Task: estimate the TASK result for oxygen vacancy with incorporated nitrogen near the interface between amorphous ZrO₂ and the amorphous Al₂O₃ beneath it (0.1 Å into the amorphous Al2O3 from interface 1) (remark: one site in one model; the defect moves or rebonds away from this site; includes a wider rearrangement of the stack; an unsure charge correction; its depth differs with its charge; the same calculation in HSE06 missed its lab check).
Answer: thermodynamic charge-state transition energy (+5/+2) measured from the valence band top of amorphous ZrO₂ 1.10 eV

Q: What does HSE06 hybrid DFT give for an O vacancy with added F near the interface of amorphous ZrO2 on amorphous SiO2 (0.3 Å into the amorphous ZrO2 from interface 1) (remark: one site in one model; the glass itself may hold the carrier; this method missed its lab check)?
A: The thermodynamic charge-state transition energy (+1/0) measured from the valence band top of amorphous ZrO₂ is 4.63 eV and the thermodynamic charge-state transition energy (0/-1) measured from the valence band top of amorphous ZrO₂ is 4.79 eV.